Mg3Cu4 in I4/mmm
functional: r2SCAN meta-GGA
DOS(E_F): 0.31 per eV per atom

Ca11Au4Sn9 in Cmmm
functional: r2SCAN meta-GGA
DOS(E_F): 0.37 per eV per atom

Pr2Co12P7 in P-6
functional: r2SCAN meta-GGA
DOS(E_F): 0.39 per eV per atom

AcCr4Se8 in R-3m
functional: r²SCAN+rVV10
DOS(E_F): 0.29 per eV per atom

VCo2Ni in R-3m
functional: r2SCAN meta-GGA
DOS(E_F): 0.61 per eV per atom

CaMg3Cu2 in P6/mmm
functional: r2SCAN meta-GGA
DOS(E_F): 0.40 per eV per atom

MoCu5 in P4/mmm
functional: r2SCAN meta-GGA
DOS(E_F): 0.43 per eV per atom

Zr5NiSb3 in P63/mcm
functional: r2SCAN meta-GGA
DOS(E_F): 0.68 per eV per atom